RPBE predicts that Ru diffusion along the Σ3 (111)[1-10] symmetric tilt grain boundary in fcc Cu (remark: the same calculation in r2SCAN missed its lab check) has an E(substitutional Ru) − E(most stable Ru state there) of 0.00 eV and a relative energy of the substitutional Ru–vacancy pair on Cu sites, referenced to the most stable Ru state there of 1.01 eV.

GGA-PBEsol gives ruthenium diffusion along the Σ5 (210)[001] symmetric tilt grain boundary in fcc iridium (remark: the same calculation in r2SCAN missed its lab check) an E(substitutional Ru) − E(most stable Ru state there) of 0.00 eV, a relative energy of the substitutional Ru–vacancy pair on Ir sites, referenced to the most stable Ru state there of 1.62 eV and a relative energy of the Ru interstitial or interstitialcy, referenced to the most stable Ru state there of 1.95 eV.

RPBE predicts that Ru diffusion along the symmetrical [1-10] tilt boundary (Σ = 3, (112) boundary plane) in face-centred cubic Rh (remark: the same calculation in r2SCAN missed its lab check) has an E(substitutional Ru) − E(most stable Ru state there) of 0.00 eV, a relative energy of the substitutional Ru–vacancy pair on Rh sites, referenced to the most stable Ru state there of 1.40 eV and a relative energy of the Ru interstitial or interstitialcy, referenced to the most stable Ru state there of 2.34 eV.